Task: estimate the harmonic transition-state theory on rev-vdW-DF2 result for the reaction SiH2(CH3)2* → SiH(CH3)2* + H* on Ni(111) (remark: this method missed its lab check on barriers; it probably has a faster way to split; no saddle was found on the path).
Answer: log₁₀ of the forward rate constant kf (s⁻¹) at 200 °C 13.0, log₁₀ of the forward rate constant kf (s⁻¹) at 300 °C 13.1, log₁₀ of the forward rate constant kf (s⁻¹) at 400 °C 13.1, log10 of the reverse rate constant in s⁻¹ at 300 °C, per site at unit coverages -1.5 and log10 of the reactive uptake coefficient per gas-surface collision at T = 300 °C -0.1

Q: What does harmonic transition-state theory on optB88-vdW//rev-vdW-DF2 give for the reaction AlH(N(CH3)2)2* → Al(N(CH3)2)2* + H* on Al/Cu-terminated θ-CuAl2(101) (remark: the same calculation in rev-vdW-DF2 missed its lab check on barriers)?
A: The log₁₀ of the forward rate constant kf (s⁻¹) at 200 °C is 7.6, the log₁₀ of the forward rate constant kf (s⁻¹) at 300 °C is 8.9, the log₁₀ of the forward rate constant kf (s⁻¹) at 400 °C is 9.8, the log10 of the reverse rate constant in s⁻¹ at 300 °C, per site at unit coverages is 11.2 and the log10 of the reactive uptake coefficient per gas-surface collision at T = 300 °C is 0.0.

Task: estimate the harmonic transition-state theory on RPBE//rev-vdW-DF2 result for TiF₄ + Si → TiF₃ + SiF (all species adsorbed on Si/Ti-terminated Ti₅Si₃(0001)) (remark: the program warned about an electronic state; a lower path, on which other bonds change too, may exist).
Answer: log₁₀(k1/s⁻¹), forward step, per site with θ = 1 for each adsorbed reactant, T = 200 °C -0.8, log₁₀(k1/s⁻¹), forward step, per site with θ = 1 for each adsorbed reactant, T = 300 °C 1.5, log₁₀(k1/s⁻¹), forward step, per site with θ = 1 for each adsorbed reactant, T = 400 °C 3.2 and log10 of the reverse rate constant in s⁻¹ at 300 °C, per site at unit coverages -0.8

Task: estimate the harmonic transition-state theory on r2SCAN+rVV10//rev-vdW-DF2 result for the reaction Ir(cod)(Cp)* → Ir(cyclo[CCH2CH2CHCHCH2CH2CH])(Cp)* + H* on Ir(211) precovered with 1.6 (Cp) per nm² (1.82 nm² cell, cod: 1,5-cyclooctadiene) (remark: the same calculation in rev-vdW-DF2 missed its lab check on clean surfaces' barriers; an adsorbate's ring lies on the surface, and has nearly left its metal; the barrier may be far too high, as the path may not begin at the reactant's lowest pose; may be too fast, as any rise to the separated fragments isn't counted).
Answer: log₁₀ of the forward rate constant kf (s⁻¹) at 200 °C 6.5, log₁₀ of the forward rate constant kf (s⁻¹) at 300 °C 7.6 and log₁₀ of the forward rate constant kf (s⁻¹) at 400 °C 8.4

Q: What does harmonic transition-state theory on optB88-vdW//rev-vdW-DF2 give for the reaction Ni(tmeda)Cl* + Al(C2H5)3Cl* → Ni(tmeda)(C2H5)Cl* + Al(C2H5)2Cl* on Al-terminated Ni2Al3(10-11) (tmeda: tetramethylethylenediamine) (remark: the same calculation in rev-vdW-DF2 missed its lab check on barriers; the path may rise further; only an estimate, as no saddle converged)?
A: The log₁₀(k1/s⁻¹), forward step, per site with θ = 1 for each adsorbed reactant, T = 200 °C is -0.2, the log₁₀(k1/s⁻¹), forward step, per site with θ = 1 for each adsorbed reactant, T = 300 °C is 1.8 and the log₁₀(k1/s⁻¹), forward step, per site with θ = 1 for each adsorbed reactant, T = 400 °C is 3.3.

Q: What does harmonic transition-state theory on optB88-vdW//rev-vdW-DF2 give for the reaction Rh(acac)(cod)* + H* → Rh(cod)* + Hacac* on Rh(211) precovered with 11.2 H per nm² (1.78 nm² cell, Hacac: acetylacetone (enol), acac: acetylacetonate, cod: 1,5-cyclooctadiene) (remark: the same calculation in rev-vdW-DF2 missed its lab check on clean surfaces' barriers; the barrier may be too high, as the path starts above the reactants' lowest state; the barrier may be too low, as DFT didn't follow the whole path; DFT didn't follow the whole path; may be too fast, as any rise to the separated fragments isn't counted)?
A: The log₁₀(k1/s⁻¹), forward step, per site with θ = 1 for each adsorbed reactant, T = 200 °C is 1.7, the log₁₀(k1/s⁻¹), forward step, per site with θ = 1 for each adsorbed reactant, T = 300 °C is 3.7 and the log₁₀(k1/s⁻¹), forward step, per site with θ = 1 for each adsorbed reactant, T = 400 °C is 5.1.

Task: estimate the harmonic transition-state theory on r2SCAN+rVV10//rev-vdW-DF2 result for the reaction cyclo[C(CH2CH3)(SiH2)CHCHCHCH]* → cyclo[C(CH2CH3)(SiH)CHCHCHCH]* + H* on Co/Si-terminated CoSi2(110) (remark: the same calculation in rev-vdW-DF2 missed its lab check on barriers; no saddle was found on the path).
Answer: log₁₀ of the forward rate constant kf (s⁻¹) at 200 °C 12.7, log₁₀ of the forward rate constant kf (s⁻¹) at 300 °C 12.9, log₁₀ of the forward rate constant kf (s⁻¹) at 400 °C 13.1 and log10 of the reverse rate constant in s⁻¹ at 300 °C, per site at unit coverages 12.8

Q: What does harmonic transition-state theory on rev-vdW-DF2 give for the reaction SiFCH3* → CH3* + SiF* on Si-terminated Mo5Si3(110) (remark: this method missed its lab check on barriers)?
A: The log₁₀ of the forward rate constant kf (s⁻¹) at 200 °C is -3.2, the log₁₀ of the forward rate constant kf (s⁻¹) at 300 °C is -0.5, the log₁₀ of the forward rate constant kf (s⁻¹) at 400 °C is 1.4 and the log10 of the reverse rate constant in s⁻¹ at 300 °C, per site at unit coverages is 2.9.

Q: What does harmonic transition-state theory on optB88-vdW//rev-vdW-DF2 give for the reaction Al(C2H5)* → Al* + C2H5* on Al-terminated NiAl(100) (remark: the same calculation in rev-vdW-DF2 missed its lab check on barriers; the barrier may be too low, as DFT didn't follow the whole path)?
A: The log₁₀ of the forward rate constant kf (s⁻¹) at 200 °C is 4.9, the log₁₀ of the forward rate constant kf (s⁻¹) at 300 °C is 6.1, the log₁₀ of the forward rate constant kf (s⁻¹) at 400 °C is 7.0 and the log10 of the reverse rate constant in s⁻¹ at 300 °C, per site at unit coverages is 3.9.

Task: estimate the harmonic transition-state theory on RPBE//rev-vdW-DF2 result for MoOCl₃(ads) → MoOCl₂(ads) + Cl(ads) on Mo(110) at a B precoverage of 23.2 nm⁻² (slab area 1.12 × 10⁻¹⁴ cm² per cell) (remark: may be too fast, as any rise to the separated fragments isn't counted).
Answer: log₁₀ of the forward rate constant kf (s⁻¹) at 200 °C 10.3, log₁₀ of the forward rate constant kf (s⁻¹) at 300 °C 10.7, log₁₀ of the forward rate constant kf (s⁻¹) at 400 °C 11.0 and log10 of the reactive uptake coefficient per gas-surface collision at T = 300 °C 0.0

Q: What does harmonic transition-state theory on rev-vdW-DF2 give for the reaction Ru(CH₂CHCHCH₂)(CO)₃* + O* → Ru(CH₂CHCHCH)(CO)₃* + OH* on Ru(0001) precovered with 10.1 O per nm² (slab area 1.59 × 10⁻¹⁴ cm² per cell) (remark: this method missed its lab check on clean surfaces' barriers; a ligand is bound by another atom than usual; may be too fast, as any rise to the separated fragments isn't counted)?
A: The log₁₀(k1/s⁻¹), forward step, per site with θ = 1 for each adsorbed reactant, T = 200 °C is -0.9, the log₁₀(k1/s⁻¹), forward step, per site with θ = 1 for each adsorbed reactant, T = 300 °C is 2.1 and the log₁₀(k1/s⁻¹), forward step, per site with θ = 1 for each adsorbed reactant, T = 400 °C is 4.2.

Q: What does harmonic transition-state theory on optB88-vdW//rev-vdW-DF2 give for the reaction AlCl3* → AlCl2* + Cl* on Al-terminated γ-TiAl(110) precovered with 4.4 N(CH3)2 per nm² (1.37 nm² cell) (remark: the same calculation in rev-vdW-DF2 missed its lab check on clean surfaces' barriers; the surface itself rearranges; the layer rearranges into a higher form than its reference, and a lower one may exist; the saddle has no imaginary mode on a rigid slab; may be too fast, as any rise to the separated fragments isn't counted)?
A: The log₁₀ of the forward rate constant kf (s⁻¹) at 200 °C is 7.5, the log₁₀ of the forward rate constant kf (s⁻¹) at 300 °C is 8.3 and the log₁₀ of the forward rate constant kf (s⁻¹) at 400 °C is 8.9.

Task: estimate the harmonic transition-state theory on RPBE//rev-vdW-DF2 result for the reaction CHCCHCO* → CHCCH* + CO* on Al/Ru-terminated RuAl(110).
Answer: log₁₀ of the forward rate constant kf (s⁻¹) at 200 °C 8.9, log₁₀ of the forward rate constant kf (s⁻¹) at 300 °C 9.7, log₁₀ of the forward rate constant kf (s⁻¹) at 400 °C 10.3, log10 of the reverse rate constant in s⁻¹ at 300 °C, per site at unit coverages 3.3 and log10 of the reactive uptake coefficient per gas-surface collision at T = 300 °C 0.0

Task: estimate the harmonic transition-state theory on optB88-vdW//rev-vdW-DF2 result for Al(CH₃CH(CH₂)CH₃)Cl₂* -> AlCl₂* + CH₃CH(CH₂)CH₃* on D023-ZrAl₃(110), Al terminated (remark: the same calculation in rev-vdW-DF2 missed its lab check on barriers).
Answer: log₁₀ of the forward rate constant kf (s⁻¹) at 200 °C 7.4, log₁₀ of the forward rate constant kf (s⁻¹) at 300 °C 8.3, log₁₀ of the forward rate constant kf (s⁻¹) at 400 °C 8.9, log10 of the reverse rate constant in s⁻¹ at 300 °C, per site at unit coverages 10.3 and log10 of the reactive uptake coefficient per gas-surface collision at T = 300 °C 0.0

Q: What does harmonic transition-state theory on optB88-vdW//rev-vdW-DF2 give for the reaction Mo((CH3)3CN)2(N(CH3)2)* → Mo((CH3)3CN)(N(CH3)2)* + (CH3)3CN* on Mo/Si-terminated tetragonal MoSi2(110) (remark: the same calculation in rev-vdW-DF2 missed its lab check on barriers; the saddle has no imaginary mode on a rigid slab)?
A: The log₁₀ of the forward rate constant kf (s⁻¹) at 200 °C is 5.1, the log₁₀ of the forward rate constant kf (s⁻¹) at 300 °C is 6.4, the log₁₀ of the forward rate constant kf (s⁻¹) at 400 °C is 7.3 and the log10 of the reverse rate constant in s⁻¹ at 300 °C, per site at unit coverages is -1.7.

Q: What does harmonic transition-state theory on optB88-vdW//rev-vdW-DF2 give for the reaction Hf(CH3O)(MeCp)2* → Hf(MeCp)2* + CH3O* on Si-terminated HfSi(210) (axes b < c < a) (remark: the same calculation in rev-vdW-DF2 missed its lab check on barriers)?
A: The log₁₀ of the forward rate constant kf (s⁻¹) at 200 °C is 0.0, the log₁₀ of the forward rate constant kf (s⁻¹) at 300 °C is 2.3, the log₁₀ of the forward rate constant kf (s⁻¹) at 400 °C is 4.0 and the log10 of the reverse rate constant in s⁻¹ at 300 °C, per site at unit coverages is 9.1.

Task: estimate the harmonic transition-state theory on r2SCAN+rVV10//rev-vdW-DF2 result for the reaction ScI3* → ScI2* + I* on Al/Sc-terminated Al3Sc(111) precovered with 10.3 H per nm² (1.16 nm² cell) (remark: the same calculation in rev-vdW-DF2 missed its lab check on clean surfaces' barriers; the barrier may be too high, as the path starts above the reactants' lowest state; the saddle has no imaginary mode on a rigid slab; may be too fast, as any rise to the separated fragments isn't counted).
Answer: log₁₀ of the forward rate constant kf (s⁻¹) at 200 °C 2.6, log₁₀ of the forward rate constant kf (s⁻¹) at 300 °C 4.3, log₁₀ of the forward rate constant kf (s⁻¹) at 400 °C 5.5 and log10(reaction probability per collision from the gas) at 300 °C, site blocking by the layer ignored 0.0

Task: estimate the harmonic transition-state theory on r2SCAN+rVV10//rev-vdW-DF2 result for the splitting of surface-bound CH₂C(CH₂)NH₂ into surface-bound CH₂C(CH₂)NH and one hydrogen adatom on the nickel/silicon-terminated (010) face of NiSi (b the shortest axis, c the longest) (remark: the same calculation in rev-vdW-DF2 missed its lab check on barriers).
Answer: log₁₀ of the forward rate constant kf (s⁻¹) at 200 °C 5.3, log₁₀ of the forward rate constant kf (s⁻¹) at 300 °C 6.6, log₁₀ of the forward rate constant kf (s⁻¹) at 400 °C 7.5 and log10 of the reverse rate constant in s⁻¹ at 300 °C, per site at unit coverages 1.9

Q: What does harmonic transition-state theory on rev-vdW-DF2 give for the surface reaction HI(a) → H(a) + I(a) on Si-terminated ZrSi₂(021), indexed with c < a < b (remark: this method missed its lab check on barriers; the saddle is mainly another motion than the bond's breaking)?
A: The log₁₀ of the forward rate constant kf (s⁻¹) at 200 °C is 11.6, the log₁₀ of the forward rate constant kf (s⁻¹) at 300 °C is 11.9, the log₁₀ of the forward rate constant kf (s⁻¹) at 400 °C is 12.1, the log10 of the reverse rate constant in s⁻¹ at 300 °C, per site at unit coverages is -4.6 and the log10 of the reactive uptake coefficient per gas-surface collision at T = 300 °C is 0.0.

Q: What does harmonic transition-state theory on rev-vdW-DF2 give for the reaction HN(CH3)2* → N(CH3)2* + H* on Al/Cu-terminated η2-CuAl(001) (axes b < c < a) (remark: this method missed its lab check on barriers)?
A: The log₁₀ of the forward rate constant kf (s⁻¹) at 200 °C is 5.0, the log₁₀ of the forward rate constant kf (s⁻¹) at 300 °C is 6.5, the log₁₀ of the forward rate constant kf (s⁻¹) at 400 °C is 7.5, the log10 of the reverse rate constant in s⁻¹ at 300 °C, per site at unit coverages is 5.5 and the log10 of the reactive uptake coefficient per gas-surface collision at T = 300 °C is 0.0.

Q: What does harmonic transition-state theory on RPBE//rev-vdW-DF2 give for the reaction SiH₂I₂* → SiHI₂* + H* on Si-terminated PtSi(011) (axes b < a < c) precovered with 5.1 F per nm² (slab area 1.58 × 10⁻¹⁴ cm² per cell) (remark: it may split as it lands; the reactant is unbound in this method, so this means little)?
A: The log₁₀ of the forward rate constant kf (s⁻¹) at 200 °C is 3.9, the log₁₀ of the forward rate constant kf (s⁻¹) at 300 °C is 5.4 and the log₁₀ of the forward rate constant kf (s⁻¹) at 400 °C is 6.4.

Q: What does harmonic transition-state theory on optB88-vdW//rev-vdW-DF2 give for the reaction TaH(NH2)Cp2* → Ta(NH2)Cp2* + H* on N-terminated ε-TaN(10-11) (remark: the same calculation in rev-vdW-DF2 missed its lab check on barriers; an adsorbate's ring lies on the surface, and has nearly left its metal)?
A: The log₁₀ of the forward rate constant kf (s⁻¹) at 200 °C is 6.4, the log₁₀ of the forward rate constant kf (s⁻¹) at 300 °C is 7.7 and the log₁₀ of the forward rate constant kf (s⁻¹) at 400 °C is 8.7.

Q: What does harmonic transition-state theory on RPBE//rev-vdW-DF2 give for the reaction SiH3CH3* → SiH2CH3* + H* on Si-terminated NiSi2(111) precovered with 9.5 Cl per nm² (1.15 nm² cell) (remark: the surface itself rearranges; the layer rearranges into a higher form than its reference, and a lower one may exist; the reactant is unbound in this method, so this means little)?
A: The log₁₀ of the forward rate constant kf (s⁻¹) at 200 °C is -16.6, the log₁₀ of the forward rate constant kf (s⁻¹) at 300 °C is -11.8 and the log₁₀ of the forward rate constant kf (s⁻¹) at 400 °C is -8.4.

Q: What does harmonic transition-state theory on optB88-vdW//rev-vdW-DF2 give for the reaction Ni(CH2CHCH2)(Cp)* → Ni(CH2CHCH2)* + (Cp)* on Ni-terminated δ-Ni2Si(100) (axes b < a < c) precovered with 2.9 N(CH3)2 per nm² (slab area 1.05 × 10⁻¹⁴ cm² per cell) (remark: the same calculation in rev-vdW-DF2 missed its lab check on clean surfaces' barriers; the layer rearranges into a higher form than its reference, and a lower one may exist; an adsorbate's ring lies on the surface, and has nearly left its metal; the barrier may be too high, as the path starts above the reactants' lowest state; may be too fast, as any rise to the separated fragments isn't counted)?
A: The log₁₀ of the forward rate constant kf (s⁻¹) at 200 °C is 2.4, the log₁₀ of the forward rate constant kf (s⁻¹) at 300 °C is 4.3 and the log₁₀ of the forward rate constant kf (s⁻¹) at 400 °C is 5.6.

Task: estimate the harmonic transition-state theory on optB88-vdW//rev-vdW-DF2 result for the reaction BH2N(C(CH3)(NCH3))(CH3)* → BHN(C(CH3)(NCH3))(CH3)* + H* on Co(0001) (remark: the same calculation in rev-vdW-DF2 missed its lab check on barriers; a lower, chelated state may have been missed).
Answer: log₁₀ of the forward rate constant kf (s⁻¹) at 200 °C 10.1, log₁₀ of the forward rate constant kf (s⁻¹) at 300 °C 10.6 and log₁₀ of the forward rate constant kf (s⁻¹) at 400 °C 11.0

Q: What does harmonic transition-state theory on optB88-vdW//rev-vdW-DF2 give for the reaction Hf(MeCp)2* → Hf(cyclo[C(CH2)CHCHCHCH])(MeCp)* + H* on Hf/N-terminated HfN(100) (remark: the same calculation in rev-vdW-DF2 missed its lab check on barriers; the barrier may be too low, as DFT didn't follow the whole path)?
A: The log₁₀ of the forward rate constant kf (s⁻¹) at 200 °C is 8.2, the log₁₀ of the forward rate constant kf (s⁻¹) at 300 °C is 9.0 and the log₁₀ of the forward rate constant kf (s⁻¹) at 400 °C is 9.5.

Q: What does harmonic transition-state theory on rev-vdW-DF2 give for the elementary step SiCl₄* → SiCl₃* + Cl* on the Si termination of NbSi₂(101̄2) at 5.2 nm⁻² I precoverage (slab area 1.53 × 10⁻¹⁴ cm² per cell) (remark: this method missed its lab check on clean surfaces' barriers; the surface itself rearranges; may be too fast, as any rise to the separated fragments isn't counted)?
A: The log₁₀ of the forward rate constant kf (s⁻¹) at 200 °C is -0.8, the log₁₀ of the forward rate constant kf (s⁻¹) at 300 °C is 1.4, the log₁₀ of the forward rate constant kf (s⁻¹) at 400 °C is 3.0 and the log10(reaction probability per collision from the gas) at 300 °C, site blocking by the layer ignored is -10.7.

Q: What does harmonic transition-state theory on rev-vdW-DF2 give for the reaction cyclo[C(CH3)CH(Si)CHCHCH]* → (MeCp)* + Si* on Sc/Si-terminated ScSi(010) (axes c < a < b) (remark: this method missed its lab check on barriers; no saddle, as the path falls straight to the products)?
A: The log₁₀ of the forward rate constant kf (s⁻¹) at 200 °C is 11.6, the log₁₀ of the forward rate constant kf (s⁻¹) at 300 °C is 11.7, the log₁₀ of the forward rate constant kf (s⁻¹) at 400 °C is 11.8 and the log10 of the reverse rate constant in s⁻¹ at 300 °C, per site at unit coverages is -0.6.

Q: What does harmonic transition-state theory on RPBE//rev-vdW-DF2 give for the surface reaction CCHCHCHCC_ads → CCCHCHCC_ads + H_ads on C54-type TiSi₂(131) terminated by both Si and Ti atoms (axis convention a < b < c) (remark: the surface itself rearranges; a much lower path may exist)?
A: The log₁₀ of the forward rate constant kf (s⁻¹) at 200 °C is -1.7, the log₁₀ of the forward rate constant kf (s⁻¹) at 300 °C is 0.9, the log₁₀ of the forward rate constant kf (s⁻¹) at 400 °C is 2.8 and the log10 of the reverse rate constant in s⁻¹ at 300 °C, per site at unit coverages is 2.3.